crystal, symmetry, system, functional, remark, result, measured
Ag-Al compound Ag2Al3, R-3m, "(0001) surface, 10.8 Å film", DFT-r2SCAN, -, specific surface energy 1.1 J/m2, -
Sc-Ag-Cu-Al compound Sc4Ag2CuAl, R-3m, "substitutional Au on the Ag site, 1 in 8", DFT-r2SCAN, -, "near-Fermi-level density of states (DOS, window half-width ≈ 0.4 eV) 0.724 states/eV per atom", -
CaSn2Br6, C2/m, "sheet, 3 layers", rVV10, -, mean NN distance 2.955 angstrom; thickness t measured between outermost atomic centres 15.88 angstrom; average spacing between neighboring layers 6.216 angstrom, -
stannite Cu2HgGeS4, I-42m, "(100) surface, 5.5 Å film", HSE12, -, calculated energy band gap 2.0 eV, "bulk Cu2HgGeS4 (high-temperature orthorhombic, Pmn21): band gap 1.6 eV"
Sc3Fe7Ga2, C2/m, "neutral Fe vacancy (7-fold site), 36-atom cell, from the pure elements", r2SCAN+rVV10, doubtful: it includes the strain energy of another functional's geometry, formation energy 2.2 eV, -
titanium silicide (TiSi2), P3212, "substitutional Re on the Ti site, 1 in 9", DFT-PBEsol, -, "near-Fermi-level density of states (DOS, window half-width ≈ 0.4 eV) 0.347 states/eV per atom", -
In-Bi compound InBi, P4/nmm, "(101) surface, 13.8 Å film", HSE12+SOC, -, calculated energy band gap 0.0 eV, -
D019 Fe3Ge, P63/mmc, "(10-11) surface, 6.0 Å film", DFT-r2SCAN, doubtful, specific surface energy 1.9 J/m2, -
titanium rhodium nitride (Ti2RhN), R-3m, "(11-20) surface, 7.3 Å film", DFT-HSE06, -, "near-Fermi-level density of states (DOS, window half-width ≈ 0.2 eV) 0.584 states/eV per atom", -
Ta2W2S7Se, Cm, "sheet, 1 layer", HISS, -, calculated minimum vertical band gap 0.688 eV, -
MgFe4Sn6, I-42m, "(001) surface, 9.5 Å film", r2SCAN+rVV10, -, workfunction 4.6 eV, -
indium gallium oxide (InGaO2), R-3m, "(11-20) surface, 4.5 Å film", DFT-PBEsol, doubtful: the gap is so narrow that the bands may be crossed or inverted, calculated minimum vertical band gap 0.053 eV, -